Simulation summary

An O atom (bonded to 1 In and 2 Ga at 1.84 to 2.13 Å) in amorphous phase of In-Ga-Zn-O with 1:2:1 cation stoichiometry (defect-free, quenched sample 8) was studied in LAK on r²SCAN geometries (remark: such values missed their lab check; a learned potential made the glass), where its ¹⁷O quadrupole coupling C_Q (eQV_zz/h) equals 5.21 MHz.
Al(CH3)3 adsorbed on Al-terminated RuAl(100) precovered with 2.5 (EtCp) per nm² (1.61 nm² cell) was studied in rev-vdW-DF2, where its net adsorbate charge (Bader partitioning of the electron density) equals -0.02 e, its Δφ on adsorption equals 0.43 eV and its upper end of the adsorbate's harmonic vibrational spectrum equals 3014 cm-1.
Within r²SCAN, an O atom (bonded to 2 In and 1 Zn; 2.96 Å from the defect) at an O vacancy holding one H (charge +1; as H on metal; the missing O was bonded to 4 In; nearest metals In at 1.9 Å, In at 2.4 Å, In at 2.4 Å, In at 2.8 Å and Zn at 3.5 Å) in amorphous In-Zn oxide (In:Zn = 2:1) (remark: such values missed their lab check; a learned potential made the glass) is found to have a ¹⁷O quadrupole coupling C_Q (eQV_zz/h) of 4.64 MHz and an electric field gradient asymmetry parameter of 0.46.
Randomly placed Nb atoms on Ru sites in Ru in P63/mmc (6.2 per 100 lattice sites, atoms at rest, averaged over directions) was studied in r²SCAN + Kubo-Greenwood on PBEsol geometries, where its ρ_res equals 16.4 μΩ cm and its ratio of residual resistivity ρ0 to defect content equals 2.6 μΩ cm per % of sites.
Within r²SCAN, the polar Pca2₁ phase of ZrO2 with 6.25 cat.% Zn and 6.25 cat.% Mo (stress-free, one quasi-random Zr28Zn2Mo2O64 cell) (remark: not checked against measurements) is found to have a ⟨ε∞⟩ of 5.22.
Ti on Ga's site next to interstitial O in β-Ga2O3 in C2/m (charge 0, spin 1/2, on the Ga site with 6 O at a mean 2.00 Å, about C1 symmetry, nucleus: O with 2 Ga at 1.88 to 1.94 Å, 1 Ti at 1.95 Å and 1 O at 1.97 Å, 1.97 Å from the atom with the most spin) was studied in DD-PBE0 on HSE06 geometries (remark: this charge is never the stable one), where its isotropic part of the ¹⁷O hyperfine tensor equals -62.5 MHz, its anisotropic ¹⁷O hyperfine coupling constant b (A∥ = a + 2b) equals -54.7 MHz, its ¹⁷O quadrupole coupling constant equals -2.25 MHz and its local spin population from Voronoi analysis equals 0.307 electrons.
Within HSE, Mg on Hf's site next to Sn on Hf's site in monoclinic HfO2 in P21/c (in its lowest form at each charge) (remark: the pair may not be bound; its two charges lie on unlike sites or axes; not checked against measurements) is found to have a thermodynamic transition level ε(-2/-4) relative to the valence band maximum at a hydrostatic volumetric strain of -1.5% of 4.965 eV, a thermodynamic transition level ε(-2/-4) relative to the valence band maximum at a hydrostatic volumetric strain of +1.5% of 4.655 eV, a Fermi level above EV at which the stable charge state changes between -2 and -4, with -2% biaxial strain in the (001) plane of 5.150 eV, a Fermi level above EV at which the stable charge state changes between -2 and -4, with +2% biaxial strain in the (001) plane of 4.475 eV, a thermodynamic transition level ε(-2/-4) relative to the valence band maximum, uniaxial stress along [100] giving -1% strain of 4.890 eV and a thermodynamic transition level ε(-2/-4) relative to the valence band maximum, uniaxial stress along [100] giving +1% strain of 4.713 eV.
the Si vacancy in the terminating Si layer of C11b WSi2(112) (top atoms shifted to the lowest form found in the cut's own cell) was studied in RPBE (remark: the same calculation in r2SCAN missed its lab check on pure metals' adatoms; may depend on the cell's size; this form of the face wouldn't be stable in equilibrium; may not be converged with the cell's size), where its total activation energy of diffusion (E_form + E_mig) in the [11-1] direction, stoichiometric crystal at 300 °C equals 1.72 eV and its sum of formation and migration energies for diffusion across [11-1], stoichiometric composition at 300 °C equals 1.04 eV.
gaseous HfCpCl3 (10 Pa in 100 Pa of N2) was studied in unimolecular rate theory on ωB97M-V//PBE0-D3(BJ) (remark: this method missed its lab check on main-group rates), where its log k upper limit (base 10, k in s⁻¹) for total one-step unimolecular decomposition at 100 °C equals -41.6, its log k upper limit (base 10, k in s⁻¹) for total one-step unimolecular decomposition at 200 °C equals -28.7, its log k upper limit (base 10, k in s⁻¹) for total one-step unimolecular decomposition at 300 °C equals -20.4 and its log k upper limit (base 10, k in s⁻¹) for total one-step unimolecular decomposition at 400 °C equals -14.6.
the gas-phase addition of SiH2Cl2 to Ta((CH3)3CN)(N(CH3)2)3 giving Ta(SiH2ClNC(CH3)3)(N(CH3)2)3Cl was studied in PW6B95-D3(BJ)//ωB97X-D3(BJ) (remark: not checked against measurements), where its ΔHTS (298 K, singlet, step 2 of 2, vs. separated reactants) equals -12.2 kJ mol⁻¹.
Within RPBE on r²SCAN geometries, Ti migration by the vacancy mechanism in ScAl in Pm-3m (on Sc's site, paired with a vacancy of Sc) (remark: the same calculation in r2SCAN missed its lab check; the whole cell distorts, so it may depend on the cell's size) is found to have a diffusion activation energy at constant vacancy concentration of 1.40 eV.
Within HSE, an N atom (bonded to 1 N at 1.65 Å, 2 Si at 1.75 to 1.86 Å and 1 Ga at 2.10 Å; 3.4 Å from the defect's centre; 1.3 Å into the amorphous Si3N4 from the interface at the metal face (0001) of Al0.25Ga0.75N) at an N dangling bond (backed by two Si and one Al) with Se in place of the N (charge +2; 1.4 Å into the amorphous Si3N4 from the interface at the metal face (0001) of Al0.25Ga0.75N) in a stack of Si3N4/Al0.25Ga0.75N (polar faces) (remark: one small model of the interface; includes a wider rearrangement of the stack; its carriers may lie in a trap of the stack's own; a bond of the stack has broken) is found to have an IAO atomic charge of nitrogen in the electronic ground state of -0.69 e.
An O atom (bonded to 4 In; 3.16 Å from the defect) at an O vacancy (charge 0; the missing O was bonded to 3 In and 1 Ga; nearest metals Ga at 1.6 Å, In at 2.0 Å, In at 2.3 Å, In at 2.7 Å and Ga at 3.4 Å) in amorphous In-Ga oxide (In:Ga = 3:1) was studied in r²SCAN (remark: not checked against measurements; a learned potential made the glass; it may ionize in a larger cell; with the core hole its sign may differ), where its initial-state oxygen 1s core-electron binding energy minus its mean value in the film without defects equals 0.24 eV and its O 1s binding energy shift in the initial-state approximation, relative to the same atom without the defect equals 0.01 eV.
A Zn atom (neighbours O at 1.92, 2.01 and 2.03 Å; nearest metal Zn at 2.80 Å; 1.88 Å from the defect) at an O vacancy with one H 2.9 Å away (charge 0; as H on metal; the missing O was bonded to 1 Ga and 3 Zn; the metals nearest to the vacant site are Zn at 1.7 Å, Zn at 1.9 Å, Ga at 3.4 Å, Zn at 3.4 Å and Ga at 3.6 Å) in amorphous Ga-Zn oxide (Ga:Zn = 1:2) was studied in HSE06 on r²SCAN geometries (remark: a learned potential made the glass; this form is never the stable one in HSE06), where its Ns↑ − Ns↓ in the atom's PAW sphere equals 0.069 electrons, its on-site p spin magnetisation within the PAW radius equals 0.051 electrons and its local d spin magnetization in the PAW sphere equals -0.002 electrons.
Rh on Zr's site in monoclinic ZrO2 in P21/c (charge +1, spin 1, about C1 symmetry, nucleus: O with 1 Rh at 2.14 Å and 3 Zr at 2.17 to 2.45 Å, 2.14 Å from the atom with the most spin) was studied in HSE, where its spin-up minus spin-down p occupation in the atom's PAW sphere equals 0.022 electrons.
A Zn atom (bonded to 4 O; 1.83 Å from the defect) at an O vacancy (charge +2; the missing O was bonded to 1 In and 3 Zn; nearest metals Zn at 1.8 Å, Zn at 2.0 Å, Zn at 2.2 Å, In at 2.4 Å and Ga at 3.5 Å) in amorphous phase of In-Ga-Zn-O with 1:1:4 cation stoichiometry was studied in r²SCAN (remark: not checked against measurements; a learned potential made the glass; without the cell's charged background, about 0.2 eV higher per unit of positive charge; with the core hole its sign may differ), where its initial-state zinc 1s core-electron binding energy minus its mean value in the film without defects equals 0.45 eV and its Zn 1s binding energy shift in the initial-state approximation, relative to the same atom without the defect equals -0.09 eV.